At the r²SCAN level, H_i at the Al-terminated core of the 30° Shockley partial in aluminum antimonide (space group #216) (Burgers vector 1/6⟨112⟩, line along ⟨110⟩, glide plane (111), core structure: glide set, with its core atoms paired along the line, one defect per 17.5 Å of line) (remark: not checked against measurements) shows a transition level above the bulk valence band (+1/-1, in the bulk) of 0.48 eV.